First-principles data

Task: estimate the perturbation theory for the Raman spectrum (r²SCAN, on vdW-DF-cx's modes) result for YAgCs₂Cl₆ in Fm3̄m, no. 225 (window: 100 400).
Answer: scattering efficiency of the strongest Raman line between 100 and 400 cm⁻¹ 72.6 10⁻⁹ per cm and steradian, scattering efficiency of all the Raman lines between 100 and 400 cm⁻¹, longitudinal ones aside 111.4 10⁻⁹ per cm and steradian and share of the strongest Raman line between 100 and 400 cm⁻¹ in the area of all above 50 cm⁻¹, longitudinal ones aside 65 %